First-principles data

amorphous InGaZnO₄, In atom (with a share of the trapped electrons; neighbours O at 2.15, 2.18, 2.25 and 2.29 Å; nearest metal In at 2.82 Å; 4.57 Å from the defect) at interstitial H (charge -1; as a hydroxyl; nearest metals In at 2.5 Å, In at 2.5 Å, In at 2.6 Å, Zn at 2.9 Å and Ga at 3.1 Å) by LAK on r2SCAN geometries (remark: such values missed their lab check, which had only other elements; a learned potential made the glass; metals trap two of the electrons, and in HSE06 such forms are almost never as stable as charge +1; includes a lasting rearrangement of the glass) -> ¹¹⁵In quadrupolar coupling constant C_Q -176 MHz, asymmetry ηQ of the quadrupole coupling tensor 0.40